Computed values

| Crystal | Space group | Case | Functional | Remark | Result |
|---|---|---|---|---|---|
| Mo₅Si₃ film grown by thermal ALD from successive Mo(CO)₆, SiH₄ and H₂ exposures, in that order, on Si-terminated Mo₅Si₃(110) | - | doses: 10 Pa for 2 s then 100 Pa for 10 s then 100 Pa for 10 s, with 5 s purges | a mean-field microkinetic model on r2SCAN+rVV10//rev-vdW-DF2 (worse than guessing on published processes) | this model missed its lab check; growth from the precursor alone may be false; the model has no sink for the precursor's carbon, so any that stays limits growth; no growth of Mo5Si3, with solid SiC favoured; that may be false, as this functional puts deposition too far uphill | net growth per cycle (GPC) of Mo at 100 °C 0.00 atoms/nm²; net growth per cycle (GPC) of Si at 100 °C 0.00 atoms/nm²; net growth per cycle (GPC) of Mo at 200 °C 0.00 atoms/nm²; net growth per cycle (GPC) of Si at 200 °C 0.00 atoms/nm² |
| polar orthorhombic ZrO₂ (space group Pca2_1) with 6.25% of the cations replaced by Ca and 12.5% by Ta | - | 0 GPa, one Zr₂₆Ta₄Ca₂O₆₄ quasirandom supercell, spatially uniform +P to −P switching, tetragonal pathway | DFT (LDA) | not checked against measurements | energy barrier to polarisation reversal, ΔEb 34.7 meV per formula unit; energy of the switched state referenced to the as-built state, dopants staying on the same sites -10.7 meV per formula unit; Psp (half the switching charge along c) 54.6 μC cm⁻² |
| 4H-SiC | P6₃mc | Fᵢ-Sc_Si complex, 4H polytype, charge +1, spin 1/2, on the quasi-cubic site of Si, about Cs symmetry, nucleus: Si with 4 C at 1.84 to 1.97 Å and 1 Sc at 2.60 Å, 1.88 Å from the atom with the most spin | hybrid DFT (HSE06) | the isotropic part lacks core polarization | smallest-magnitude principal value of the ²⁹Si hyperfine tensor 18.5 MHz; median-magnitude eigenvalue of A(²⁹Si) 21.4 MHz; ²⁹Si HF tensor principal value Aii (largest in magnitude) 23.1 MHz |
| vacancy on the Si site near the Al₂O₃-on-4H-SiC(0001) interface | - | interface 2: Al₂O₃ on C-face 4H-SiC(0001̄), depth in SiC: 4.0 Å, nearest neighbors of site: 4 C | HISS | one site in one model; a metastable level in HSE06; the defect moves or rebonds away from this site; the same calculation in HSE06 missed its lab check | position of the +2/+1 charge transition level relative to the valence-band maximum of 4H-SiC 1.58 eV |
| H-terminated Ge(111) (one H per surface Ge atom) | - | etch step (*Ge)GeHF2 → *GeF + GeHF(g) (GeHF leaving), supercell cross-section 1.25 nm² | HSE06-D3(BJ)//r2SCAN+rVV10 | its k-points omit Γ, so the gap may be too wide; the saddle covers only part of the step | computed thin-slab energy gap at the reaction saddle point, taking surface states into account 1.69 eV |
| ScAl7N8 | Cm | Ce on Sc's site, an ordered alloy | DFT (r2SCAN) | this charge state isn't settled | Ce–N nearest-neighbour bond length for charge +2 2.13 Å; Ce displacement from the ideal lattice site, charge state +2 0.17 Å |
| BP (F-43m) at a substitutional C doping level of 6.7×10²⁰ cm⁻³ (B-site dopant fraction x = 1.56%) | - | periodic neutral impurities, r2SCAN lattice of the undoped host, spin-orbit coupling neglected | DFT (r2SCAN) | not checked against measurements; the mass is rough, as the band is strongly mixed | band velocity at the Fermi surface normalized to the undoped band's (corrected for the dopant array's band folding) 1 |
| fluorinated α-Al₂O₃(11̄02) surface with terminal and bridging F densities of 8.2 and 8.2 per nm² | - | surface F atom (bonded to Al, and to Hf of the adsorbate; 0.1 Å below the adsorbate-free surface's top heavy atom; F-Al 1.75 Å, F-adsorbate Hf 2.12 Å) beside reacted HfCl4 (split into Cl3Hf (on F) and Cl (on Al)), coverage 0.82 × 10¹⁴ cm⁻² | HSE06 ΔSCF on r2SCAN+rVV10 geometries | its lab check passed, but had no case like this; the surface is metastable, as it has a lower form; other products may be lower | EB(F 1s) (adsorbate-free surface E_vac = 0, calibrated to one experimental line) 695.87 eV |
| OsAl | Pm3̄m | isolated 0.42 nm thick (110) slab, at 300 K, for charge transport in the [11̄0] direction in a slab of 2 atomic planes | PBEsol on rescaled r2SCAN geometries | not checked against measurements | width-normalised ballistic conductance for a chemical potential shift of -0.2 eV 6.98 G₀/nm; width-normalised ballistic conductance for a chemical potential shift of -0.1 eV 7.03 G₀/nm; width-normalised ballistic conductance for a chemical potential shift of +0.1 eV 7.35 G₀/nm; width-normalised ballistic conductance for a chemical potential shift of +0.2 eV 7.30 G₀/nm |
| TiN | Fm3̄m | close-packed A-type step (square microfacet) on the Ti-terminated (111) surface, single-height step on vicinal (112) with 6.9 Å wide terraces, no reconstruction, PBEsol lowest-energy edge at midpoint chemical potentials, minimum coordination number 3 at N, 1.3 extra N atoms per repeat unit with respect to the bulk and terraces | DFT (PBEsol) | the same calculation in r2SCAN+rVV10 missed its lab check; the unreconstructed terrace may be unstable against steps | formation energy per step period at the center of the chemical potential range bounded by the pure elements -671 meV; step energy per unit length at chemical potentials midway between the pure-element limits -225.2 meV/Å; step formation energy per period in the Ti-rich limit (μ_Ti of pure Ti) 1921 meV; step formation energy per period in the N-rich limit (μ_N of pure N) -3262 meV |
| WS2 | - | recoiling W atom, 2H polytype, bonded to 6 S, 150-atom cell at 0 K, at r2SCAN+rVV10's lattice, kicked along [-1 0.5 0.5 0.29], 24° from pointing at a bonded neighbour, on a line that passes 1.0 Å from the S atom 2.2 Å ahead, one trajectory after a recoil of 20.6 eV | r2SCAN molecular dynamics | - | PKA displacement at t = 10.19 fs 0.46 Å; PKA displacement at t = 12.81 fs 0.57 Å; PKA displacement at t = 18.51 fs 0.79 Å; PKA displacement at t = 28.21 fs 1.10 Å; PKA displacement at t = 41.76 fs 1.46 Å; PKA displacement at t = 64.7 fs 1.99 Å |
| unpassivated (010) face of β-Ga₂O₃ | - | ordered monolayer of the alcohol C12H26O (R-OH → RO* + H*, R = dodecyl, H* on a surface anion) | rev-vdW-DF2 | not checked against measurements; the uncoated surface has a lower, rebuilt form; a small difference, which magnifies errors; at one density or more, includes a rearrangement of the surface | ΔE_rxn per additional molecule for a coverage change from 1.46 to 2.91 nm⁻² (exothermic if negative) -2.4 eV |
| HF-adsorbed fluorinated m-HfO₂(1̄11) (rearranged, with surface F, 4.6 HF/nm²) | - | 1.31 nm^2 surface supercell | r2SCAN+rVV10 | a rebuilt layer, which a real surface needn't reach; from a provisional projection | average ICOHP of the intact O–Hf back bonds before surface modification (lifted surface O bonded to 2 added H) -6.22 eV; ICOHP on the modified surface averaged over the intact backbonds to Hf neighbors of a raised surface O bearing 2 added H -3.61 eV |
| α-cristobalite SiO₂(101) with 4.9 Cl per nm² and adsorbed O₂ | - | adsorbed without dissociation, 0.61/nm² | r2SCAN+rVV10 | - | closest-contact distance between adsorbate O and surface Si atoms not bonded to each other 3.34 Å; largest O-O bond length change, adsorbed minus free molecule 0.000 Å |
| N on Si's site near the interface of pseudomorphic Si0.75Ge0.25 on Si(001) | - | 3.7 Å into the Si from interface 1, at a site bonded to 4 Si | hybrid DFT (HSE06) | one site in one model; this method missed its lab check; includes rebonding | vertical charge transition level above the Si₀.₇₅Ge₀.₂₅ VBM (charge +1 → 0) 0.48 eV; lattice relaxation energy following the vertical +1 → 0 transition 0.31 eV; vertical charge transition level above the Si₀.₇₅Ge₀.₂₅ VBM (charge 0 → +1) -0.24 eV; lattice relaxation energy following the vertical 0 → +1 transition 0.41 eV; total mass-weighted displacement, +1/0 5.3 amu^½ Å |
| O vacancy near the interface of SiO₂ on the polar faces of Al₀.₂₅Ga₀.₇₅N | - | SiO₂/Al₀.₂₅Ga₀.₇₅N interface #2 (N-polar, (0001̄)), 1.4 Å on the amorphous SiO₂ side, bonded to 2 Si | DFT (r2SCAN) | one site in one model; not converged with the cell's size; the same calculation in HSE06 missed its lab check | thermodynamic charge-state transition energy (+2/0) from the valence band top of Al₀.₂₅Ga₀.₇₅N 1.40 eV |
| gas-phase reaction Ni(allyl)Cp + SiH(CH₃)₃ → NiHCp + Si(CH₂CHCH₂)(CH₃)₃ | - | - | PW6B95-D3(BJ)//ωB97X-D3(BJ) | not checked against measurements | heat of reaction ΔH at 298 K 91.6 kJ/mol |
| 2H-MoSe₂ | - | Ce_Mo | DD-RSH-CAM | less sure for a partly filled d or f shell; not checked against measurements | transition level ε(0/-1) measured from the VBM 0.17 eV; transition level ε(0/-1) measured down from the CBM 1.22 eV; transition level ε(-1/-2) measured from the VBM 0.66 eV; transition level ε(-1/-2) measured down from the CBM 0.72 eV |
| amorphous ternary oxide containing indium and zinc in a mole ratio of 1 to 2 | - | Zn atom (bonded to 5 O at 1.91 to 2.40 Å), defect-free quenched configuration #3 | LAK on r2SCAN geometries | such values missed their lab check; a learned potential made the glass | nuclear quadrupole coupling constant C_Q of ⁶⁷Zn -19.5 MHz |
| one Cu adatom at the triangular-microfaceted B step of the Ni(111) surface | - | - | transition-state theory on r2SCAN+rVV10 with RPBE's prefactor | this method missed its lab check on barriers; the prefactor is assumed, and may be tenfold off | frequency per pathway of exchange descent at the step edge at 25 °C 130000 s⁻¹; frequency per pathway of exchange descent at the step edge at 100 °C 3.4e+06 s⁻¹; frequency per pathway of exchange descent at the step edge at 250 °C 1.5e+08 s⁻¹; frequency per pathway of exchange descent at the step edge at 400 °C 1.2e+09 s⁻¹ |
| V_O near the orthorhombic Hf₀.₅Zr₀.₅O₂(100)/amorphous SiO₂ interface | - | 1.8 Å from interface 2, on the orthorhombic Hf₀.₅Zr₀.₅O₂ side | TASK | one site in one model; the same calculation in HSE06 missed its lab check | ε(+2/+1) − E_VBM (orthorhombic Hf₀.₅Zr₀.₅O₂) 3.45 eV; ε(+1/0) − E_VBM (orthorhombic Hf₀.₅Zr₀.₅O₂) 3.63 eV; ε(0/-2) − E_VBM (orthorhombic Hf₀.₅Zr₀.₅O₂) 4.52 eV |
| amorphous ternary oxide containing indium and zinc in a mole ratio of 1 to 3 | - | O atom (neighbours Zn at 1.94 Å (which has 3 O), Zn at 2.01 Å (4 O), Zn at 2.02 Å (4 O), Zn at 2.15 Å (4 O); 1.52 Å from the defect) at an O vacancy (charge +2; the missing O was bonded to 4 Zn; nearest metals Zn at 1.8 Å, Zn at 1.9 Å, Zn at 2.0 Å, Zn at 2.1 Å and Zn at 3.0 Å), spectral broadening 1 eV, measured ZnO peak used as the energy calibration standard | r2SCAN with a full core hole | such values missed their lab check; a learned potential made the glass | X-ray absorption onset E_onset at the O K edge (0.25 Mb criterion) 531.76 eV; normalized first moment of the O K-edge XAS spectrum over 528–548 eV 538.43 eV; position of the 1st of 3 absorption peaks at the O K edge 533.5 eV; O K-edge XAS peak position (peak 2 of 3) 536.1 eV; position of the 3rd of 3 oxygen K-edge X-ray absorption peaks 543.2 eV |
| Ni(CH3NC(CH3)NCH2)(Me-amd) adsorbed on Al-terminated NiAl(100) | - | Me-amd: N,N'-dimethylacetamidinate | rev-vdW-DF2 | some starts fell apart, so it may be short-lived | d(Ni_ads–Al_surf), shortest 2.34 Å; minimum Ni(ads)-Ni(surf) bond distance 2.65 Å; d(C_ads–Al_surf), shortest 2.04 Å; d(N_ads–Al_surf), shortest 1.92 Å; longest C-N bond length in the adsorbate 1.52 Å; longest C–C bond in the adsorbed species 1.53 Å |
| undercoordinated In with one dangling bond, two bonds to As and one to O near the interface of HfO₂-capped, In-terminated InAs(001) | - | 0.3 Å into the InAs from interface 1, the upper cation-terminated (001) face of InAs against HfO2, total charge 0, reaction: In• + HCl → In-Cl + H | RPBE | one path at one site in one model; the released atom ends up bonded, not free; the start is hardly a minimum; not checked against measurements | EIS relative to neutral DB + HCl(g) 1.76 eV |